Simulation summary

We ran RPBE//r²SCAN+rVV10 on the etch step *WCl3 + *Cl → WCl4(g) (the W is an adatom, and takes Cl from the terrace) on W(110) with 3.5 Cl/nm² on the terrace (1.13 nm² cell) (remark: not checked against measurements; a structure isn't fully relaxed) and found that its reaction energy with the adsorbed products as the final state is 0.50 eV.

We ran optB88-vdW//rev-vdW-DF2 on the elementary step BHBr2* + * → BBr2* + H* on Mo(321) (remark: not checked against measurements) and found that its reaction energy with each species adsorbed separately is 0.13 eV.

When the reaction O-[C3H9Si]* + Hf(NEtMe)4 → O-Hf(NEtMe)3* + [C3H9Si]NEtMe (Hf(NEtMe)4 = tetrakis(ethylmethylamido)hafnium) at a full inhibitor layer of (dimethylamino)trimethylsilane (bound by SiMe3(NMe2) + H* → SiC3H9* + C2H7N; 2.8 per nm²) on amorphous SiO2 surface bearing 4.1 OH groups per nm² (1.45 nm² cell) is calculated with ωB97M-V//r²SCAN+rVV10 (remark: not checked against measurements; one patch of a glass that a learned potential made; the slab has a lower form), the E(adsorbed products) − E(separated reactants) is -0.45 eV and the E(separated products) − E(separated reactants) is -0.38 eV.

We ran r²SCAN+rVV10//rev-vdW-DF2 on the surface reaction Al(C2H5)3F* + TiF3* → Al(C2H5)2F* + Ti(C2H5)F3* on the Al-terminated γ-TiAl(110) surface (remark: this method puts whole depositions too far uphill; the energy of spin polarization is rev-vdW-DF2's; the slab's lower magnetic state isn't used) and found that its reaction energy with each species adsorbed separately is -1.27 eV.